Computed values

Formula & Symmetry & System & Method & Remark & Result \\
\hline
La3Ir4P4 & Immm & Pt substituting for Ir (4-fold site), 1 in 12 & r²SCAN & - & density of electronic states g(E) within roughly 0.4 eV on either side of the Fermi level 0.380 states/eV per atom \\
Pd14CuBi & Amm2 & neutral Pd vacancy (site 3 of 7), 32-atom cell, from the pure elements & MS-PBEl & doubtful: it includes the strain energy of another functional's geometry & defect formation energy 1.09 eV \\
TaAu2Cu & P4mm & (110) surface, 8.1 Å film & HSE & - & work function Φ 4.47 eV \\
AgCoCl$_3$ & Cmc2$_1$ & - & r2SCAN+rVV10 & not the ground state & m$_h$* (harmonic average over directions) 2.402 m_e; largest single-site spin moment (m$_{max}$) 2.563 μB \\